Calculated properties

crystal  space group  system  theory  remark  ⁸⁹Y isotropic hyperfine coupling constant [MHz]  ⁸⁹Y uniaxial hyperfine constant (A∥ − a_iso)/2 [MHz]
cubic Y2O3  Ia-3  iron substituting for yttrium (Fe_Y), charge +1, spin 2, on the Y site with 6 O at a mean 2.28 Å, about Ci symmetry, nucleus: Y with 6 O at 2.23 to 2.33 Å, 4.01 Å from the atom with the most spin, mean of 2 alike  r2SCAN on HSE06 geometries  hardly checked against measurements for such a metal; the isotropic part lacks core polarization  -0.56  -0.15